Calculations on ScSi [Cmcm, No. 63] (off-stoichiometric, +0.2 at.% Sc) with r²SCAN + transition-state theory with r²SCAN vibrations (remark: this method missed its lab check on diffusion in compounds; a lower path may exist) yield a diffusion activation energy Q of Si along [100] for net transport, not tracer diffusion, at 300 °C of 3.31 eV, a lg D of Si parallel to a at 100 °C, mass-transport diffusivity rather than tracer diffusivity, D in cm² s⁻¹ of -46.8, a lg D of Si parallel to a at 300 °C, mass-transport diffusivity rather than tracer diffusivity, D in cm² s⁻¹ of -31.2, a lg D of Si parallel to a at 400 °C, mass-transport diffusivity rather than tracer diffusivity, D in cm² s⁻¹ of -26.9, a frequency factor D0 for net Si transport along a (not the tracer value) of 0.007 cm²/s and a Va of D_Si parallel to the a-axis (net-transport diffusivity, not tracer) of 0.90 atomic volumes.

With PBEsol + transition-state theory with r²SCAN vibrations, we obtain for ZrSi2 [Cmcm, No. 63] (off-stoichiometric, +0.2 at.% Zr) (remark: the same calculation in r2SCAN missed its lab check on diffusion in compounds; a lower path may exist) an Arrhenius activation energy of the b-axis net-transport diffusion coefficient (not the tracer one) of Si at 300 °C of 1.82 eV, a log₁₀(Db / cm² s⁻¹) for net Si transport at 100 °C (non-tracer) of -26.6, a log₁₀(Db / cm² s⁻¹) for net Si transport at 300 °C (non-tracer) of -18.0 and a log₁₀(Db / cm² s⁻¹) for net Si transport at 400 °C (non-tracer) of -15.6.

With r²SCAN + transition-state theory with r²SCAN vibrations, we obtain for CaSi [Cmcm, No. 63] (off-stoichiometric, +0.2 at.% Ca) (remark: this method missed its lab check on diffusion in compounds; uses lower magnetic states in which it wasn't relaxed; a lower path may exist) an Ea of Si net-transport diffusivity (not tracer) at 300 °C, ∥ c of 0.74 eV, a log₁₀(Dc / cm² s⁻¹) for net Si transport at 100 °C (non-tracer) of -14.6, a log₁₀(Dc / cm² s⁻¹) for net Si transport at 300 °C (non-tracer) of -10.9, a log₁₀(Dc / cm² s⁻¹) for net Si transport at 400 °C (non-tracer) of -9.9, a D0,c(Si), net-transport diffusivity, not tracer of 5e-05 cm²/s and an activation volume for net-transport (non-tracer) diffusion of Si along the c axis of 0.02 atomic volumes.

With r²SCAN + transition-state theory with r²SCAN vibrations, we obtain for Mo3Si [Pm-3n, No. 223] (off-stoichiometric, +0.2 at.% Mo) (remark: this method missed its lab check on diffusion in compounds; a lower path may exist) a diffusion activation energy Q of Si for net transport, not tracer diffusion, at 300 °C of 5.61 eV, a log₁₀(D / cm² s⁻¹) for net Si transport at 100 °C (non-tracer) of -78.7, a log₁₀(D / cm² s⁻¹) for net Si transport at 300 °C (non-tracer) of -52.3, a log₁₀(D / cm² s⁻¹) for net Si transport at 400 °C (non-tracer) of -44.9, an Arrhenius prefactor of the net-transport (non-tracer) diffusivity of Si of 0.001 cm²/s and an activation volume for net-transport (non-tracer) diffusion of Si of 0.76 atomic volumes.

Calculations on RhSi [P213, No. 198] (off-stoichiometric, +0.2 at.% Si) with RPBE + transition-state theory with r²SCAN vibrations (remark: the same calculation in r2SCAN missed its lab check on diffusion in compounds; a lower path may exist) yield a diffusion activation energy Q of Si for net transport, not tracer diffusion, at 300 °C of 2.71 eV, a log₁₀(D / cm² s⁻¹) for net Si transport at 100 °C (non-tracer) of -34.5, a log₁₀(D / cm² s⁻¹) for net Si transport at 300 °C (non-tracer) of -21.7 and a log₁₀(D / cm² s⁻¹) for net Si transport at 400 °C (non-tracer) of -18.2.

With RPBE + transition-state theory with r²SCAN vibrations, we obtain for IrSi [Pnma] (0.2 at.% excess Si) (remark: the same calculation in r2SCAN missed its lab check on diffusion in compounds; the perfect crystal would probably distort at 0 K; the crystal distorts easily, so it may depend on the cell; may not be converged with the cell's size; a lower path may exist) an Ea of Si net-transport diffusivity (not tracer) at 300 °C, ∥ c of 1.85 eV, a log₁₀(Dc / cm² s⁻¹) for net Si transport at 100 °C (non-tracer) of -29.2, a log₁₀(Dc / cm² s⁻¹) for net Si transport at 300 °C (non-tracer) of -20.5 and a log₁₀(Dc / cm² s⁻¹) for net Si transport at 400 °C (non-tracer) of -18.1.

With r²SCAN + transition-state theory with r²SCAN vibrations, we obtain for HfSi2 [Cmcm, No. 63] (off-stoichiometric, +0.2 at.% Hf) (remark: this method missed its lab check on diffusion in compounds; a lower path may exist) an Arrhenius activation energy of the b-axis net-transport diffusion coefficient (not the tracer one) of Si at 300 °C of 1.78 eV, a log₁₀(Db / cm² s⁻¹) for net Si transport at 100 °C (non-tracer) of -26.9, a log₁₀(Db / cm² s⁻¹) for net Si transport at 300 °C (non-tracer) of -18.6, a log₁₀(Db / cm² s⁻¹) for net Si transport at 400 °C (non-tracer) of -16.3, a frequency factor D0 of the silicon net-transport diffusivity (not the tracer value), b-axis direction of 0.001 cm²/s and an activation volume for net-transport (non-tracer) diffusion of Si along the b axis of 0.27 atomic volumes.

With RPBE + transition-state theory with r²SCAN vibrations, we obtain for Rh2Si [Pnma, No. 62] (stoichiometric compound) (remark: the same calculation in r2SCAN missed its lab check on diffusion in compounds; a lower path may exist) an Ea of Si net-transport diffusivity (not tracer) at 300 °C, ∥ c of 3.76 eV, a log₁₀(Dc / cm² s⁻¹) for net Si transport at 100 °C (non-tracer) of -51.1, a log₁₀(Dc / cm² s⁻¹) for net Si transport at 300 °C (non-tracer) of -33.4 and a log₁₀(Dc / cm² s⁻¹) for net Si transport at 400 °C (non-tracer) of -28.4.

With r²SCAN + transition-state theory with r²SCAN vibrations, we obtain for LuSi [Cmcm, No. 63] (off-stoichiometric, +0.2 at.% Lu) (remark: this method missed its lab check on diffusion in compounds; a lower path may exist) an Arrhenius activation energy of the b-axis net-transport diffusion coefficient (not the tracer one) of Si at 300 °C of 4.13 eV, a log₁₀(Db / cm² s⁻¹) for net Si transport at 100 °C (non-tracer) of -57.3, a log₁₀(Db / cm² s⁻¹) for net Si transport at 300 °C (non-tracer) of -37.9, a log₁₀(Db / cm² s⁻¹) for net Si transport at 400 °C (non-tracer) of -32.5, a frequency factor D0 of the silicon net-transport diffusivity (not the tracer value), b-axis direction of 0.03 cm²/s and an activation volume for net-transport (non-tracer) diffusion of Si along the b axis of 0.79 atomic volumes.

Calculations on NiSi [Pnma] (0.2 at.% excess Si) with PBEsol + transition-state theory with r²SCAN vibrations (remark: the same calculation in r2SCAN missed its lab check on diffusion in compounds; a lower path may exist) yield an Arrhenius activation energy of the b-axis net-transport diffusion coefficient (not the tracer one) of Si at 300 °C of 1.93 eV, a log₁₀(Db / cm² s⁻¹) for net Si transport at 100 °C (non-tracer) of -31.7, a log₁₀(Db / cm² s⁻¹) for net Si transport at 300 °C (non-tracer) of -22.4 and a log₁₀(Db / cm² s⁻¹) for net Si transport at 400 °C (non-tracer) of -19.9.

With RPBE + transition-state theory with r²SCAN vibrations, we obtain for Hf2Si [I4/mcm] (0.2 at.% excess Hf) (remark: the same calculation in r2SCAN missed its lab check on diffusion in compounds; a lower path may exist) an activation energy for net-transport (non-tracer) diffusion of Si in the basal plane at 300 °C of 5.44 eV, a log10 of the mass-transport (not tracer) diffusion coefficient of Si in cm²/s at 100 °C in the basal plane of -74.7, a log10 of the mass-transport (not tracer) diffusion coefficient of Si in cm²/s at 300 °C in the basal plane of -49.0 and a log10 of the mass-transport (not tracer) diffusion coefficient of Si in cm²/s at 400 °C in the basal plane of -41.9.

With r²SCAN + transition-state theory with r²SCAN vibrations, we obtain for Ti5Si3 [P63/mcm, No. 193] (off-stoichiometric, +0.2 at.% Ti) (remark: this method missed its lab check on diffusion in compounds; uses lower magnetic states in which it wasn't relaxed; a lower path may exist) an Ea of Si net-transport diffusivity (not tracer) at 300 °C, ∥ c of 3.20 eV, a log₁₀(Dc / cm² s⁻¹) for net Si transport at 100 °C (non-tracer) of -46.8, a log₁₀(Dc / cm² s⁻¹) for net Si transport at 300 °C (non-tracer) of -31.8, a log₁₀(Dc / cm² s⁻¹) for net Si transport at 400 °C (non-tracer) of -27.6, a D0,c(Si), net-transport diffusivity, not tracer of 0.0002 cm²/s and an activation volume for net-transport (non-tracer) diffusion of Si along the c axis of 0.63 atomic volumes.

Calculations on W5Si3 [I4/mcm, No. 140] (off-stoichiometric, +0.2 at.% W) with RPBE + transition-state theory with r²SCAN vibrations (remark: the same calculation in r2SCAN missed its lab check on diffusion in compounds; leaves out a mechanism that could be faster; a lower path may exist) yield an Ea of Si net-transport diffusivity (not tracer) at 300 °C, ∥ c of 1.40 eV, a log₁₀(Dc / cm² s⁻¹) for net Si transport at 100 °C (non-tracer) of -23.0, a log₁₀(Dc / cm² s⁻¹) for net Si transport at 300 °C (non-tracer) of -16.4 and a log₁₀(Dc / cm² s⁻¹) for net Si transport at 400 °C (non-tracer) of -14.6.

With RPBE + transition-state theory with r²SCAN vibrations, we obtain for Pt2Si [I4/mmm, No. 139] (stoichiometric compound) (remark: the same calculation in r2SCAN missed its lab check on diffusion in compounds; a lower path may exist) an Ea of Si net-transport diffusivity (not tracer) at 300 °C, ∥ c of 3.34 eV, a log₁₀(Dc / cm² s⁻¹) for net Si transport at 100 °C (non-tracer) of -45.8, a log₁₀(Dc / cm² s⁻¹) for net Si transport at 300 °C (non-tracer) of -30.1 and a log₁₀(Dc / cm² s⁻¹) for net Si transport at 400 °C (non-tracer) of -25.7.

With r²SCAN + transition-state theory with r²SCAN vibrations, we obtain for ZrSi [Cmcm] (0.2 at.% excess Si) (remark: this method missed its lab check on diffusion in compounds; a lower path may exist) an Ea of Si net-transport diffusivity (not tracer) at 300 °C, ∥ c of 3.15 eV, a log₁₀(Dc / cm² s⁻¹) for net Si transport at 100 °C (non-tracer) of -48.5, a log₁₀(Dc / cm² s⁻¹) for net Si transport at 300 °C (non-tracer) of -33.7, a log₁₀(Dc / cm² s⁻¹) for net Si transport at 400 °C (non-tracer) of -29.5, a D0,c(Si), net-transport diffusivity, not tracer of 1e-06 cm²/s and an activation volume for net-transport (non-tracer) diffusion of Si along the c axis of 1.04 atomic volumes.

Calculations on TiSi2 [Cmcm] (0.2 at.% excess Si) with RPBE + transition-state theory with r²SCAN vibrations (remark: the same calculation in r2SCAN missed its lab check on diffusion in compounds; leaves out a mechanism that could be faster; a lower path may exist) yield an Arrhenius activation energy of the b-axis net-transport diffusion coefficient (not the tracer one) of Si at 300 °C of 2.84 eV, a log₁₀(Db / cm² s⁻¹) for net Si transport at 100 °C (non-tracer) of -37.6, a log₁₀(Db / cm² s⁻¹) for net Si transport at 300 °C (non-tracer) of -24.2 and a log₁₀(Db / cm² s⁻¹) for net Si transport at 400 °C (non-tracer) of -20.5.

With PBEsol + transition-state theory with r²SCAN vibrations, we obtain for TiSi [Pnma, No. 62] (off-stoichiometric, +0.2 at.% Si) (remark: the same calculation in r2SCAN missed its lab check on diffusion in compounds; leaves out a mechanism that could be faster; a lower path may exist) an Ea of Si net-transport diffusivity (not tracer) at 300 °C, ∥ c of 3.38 eV, a log₁₀(Dc / cm² s⁻¹) for net Si transport at 100 °C (non-tracer) of -50.8, a log₁₀(Dc / cm² s⁻¹) for net Si transport at 300 °C (non-tracer) of -34.9 and a log₁₀(Dc / cm² s⁻¹) for net Si transport at 400 °C (non-tracer) of -30.5.

With PBEsol + transition-state theory with r²SCAN vibrations, we obtain for HfSi [Pnma] (stoichiometric crystal) (remark: the same calculation in r2SCAN missed its lab check on diffusion in compounds; a lower path may exist) a diffusion activation energy Q of Si along [100] for net transport, not tracer diffusion, at 300 °C of 5.62 eV, a lg D of Si parallel to a at 100 °C, mass-transport diffusivity rather than tracer diffusivity, D in cm² s⁻¹ of -75.0, a lg D of Si parallel to a at 300 °C, mass-transport diffusivity rather than tracer diffusivity, D in cm² s⁻¹ of -48.5 and a lg D of Si parallel to a at 400 °C, mass-transport diffusivity rather than tracer diffusivity, D in cm² s⁻¹ of -41.2.

Calculations on CaSi2 [R-3m, No. 166] (off-stoichiometric, +0.2 at.% Ca) with PBEsol + transition-state theory with r²SCAN vibrations (remark: the same calculation in r2SCAN missed its lab check on diffusion in compounds; a lower path may exist) yield an activation energy for net-transport (non-tracer) diffusion of Si in the basal plane at 300 °C of 0.35 eV, a log10 of the mass-transport (not tracer) diffusion coefficient of Si in cm²/s at 100 °C in the basal plane of -7.5, a log10 of the mass-transport (not tracer) diffusion coefficient of Si in cm²/s at 300 °C in the basal plane of -5.7 and a log10 of the mass-transport (not tracer) diffusion coefficient of Si in cm²/s at 400 °C in the basal plane of -5.3.

Calculations on VSi2 [P6222, No. 180] (stoichiometric compound) with RPBE + transition-state theory with r²SCAN vibrations (remark: the same calculation in r2SCAN missed its lab check on diffusion in compounds; leaves out a mechanism that could be faster; a lower path may exist) yield an Ea of Si net-transport diffusivity (not tracer) at 300 °C, ∥ c of 2.61 eV, a log₁₀(Dc / cm² s⁻¹) for net Si transport at 100 °C (non-tracer) of -36.4, a log₁₀(Dc / cm² s⁻¹) for net Si transport at 300 °C (non-tracer) of -24.1 and a log₁₀(Dc / cm² s⁻¹) for net Si transport at 400 °C (non-tracer) of -20.7.

Calculations on RuSi [Pm-3m, No. 221] (off-stoichiometric, +0.2 at.% Si) with r²SCAN + transition-state theory with r²SCAN vibrations (remark: this method missed its lab check on diffusion in compounds; a lower path may exist) yield a diffusion activation energy Q of Si for net transport, not tracer diffusion, at 300 °C of 2.84 eV, a log₁₀(D / cm² s⁻¹) for net Si transport at 100 °C (non-tracer) of -35.9, a log₁₀(D / cm² s⁻¹) for net Si transport at 300 °C (non-tracer) of -22.5, a log₁₀(D / cm² s⁻¹) for net Si transport at 400 °C (non-tracer) of -18.8, an Arrhenius prefactor of the net-transport (non-tracer) diffusivity of Si of 300 cm²/s and an activation volume for net-transport (non-tracer) diffusion of Si of 1.57 atomic volumes.

Calculations on Ni2Si [Pnma] (0.2 at.% excess Ni) with r²SCAN + transition-state theory with r²SCAN vibrations (remark: this method missed its lab check on diffusion in compounds; a lower path may exist) yield a diffusion activation energy Q of Si along [100] for net transport, not tracer diffusion, at 300 °C of 2.57 eV, a lg D of Si parallel to a at 100 °C, mass-transport diffusivity rather than tracer diffusivity, D in cm² s⁻¹ of -37.0, a lg D of Si parallel to a at 300 °C, mass-transport diffusivity rather than tracer diffusivity, D in cm² s⁻¹ of -25.0, a lg D of Si parallel to a at 400 °C, mass-transport diffusivity rather than tracer diffusivity, D in cm² s⁻¹ of -21.6, a frequency factor D0 for net Si transport along a (not the tracer value) of 0.004 cm²/s and a Va of D_Si parallel to the a-axis (net-transport diffusivity, not tracer) of 1.13 atomic volumes.

Calculations on TaSi2 [P6222, No. 180] (stoichiometric compound) with PBEsol + transition-state theory with r²SCAN vibrations (remark: the same calculation in r2SCAN missed its lab check on diffusion in compounds; a lower path may exist) yield an Ea of Si net-transport diffusivity (not tracer) at 300 °C, ∥ c of 2.97 eV, a log₁₀(Dc / cm² s⁻¹) for net Si transport at 100 °C (non-tracer) of -41.6, a log₁₀(Dc / cm² s⁻¹) for net Si transport at 300 °C (non-tracer) of -27.6 and a log₁₀(Dc / cm² s⁻¹) for net Si transport at 400 °C (non-tracer) of -23.7.

With r²SCAN + transition-state theory with r²SCAN vibrations, we obtain for Ta2Si [I4/mcm, No. 140] (off-stoichiometric, +0.2 at.% Ta) (remark: this method missed its lab check on diffusion in compounds; a lower path may exist) an Ea of Si net-transport diffusivity (not tracer) at 300 °C, ∥ c of 2.01 eV, a log₁₀(Dc / cm² s⁻¹) for net Si transport at 100 °C (non-tracer) of -29.8, a log₁₀(Dc / cm² s⁻¹) for net Si transport at 300 °C (non-tracer) of -20.3, a log₁₀(Dc / cm² s⁻¹) for net Si transport at 400 °C (non-tracer) of -17.7, a D0,c(Si), net-transport diffusivity, not tracer of 0.002 cm²/s and an activation volume for net-transport (non-tracer) diffusion of Si along the c axis of 0.34 atomic volumes.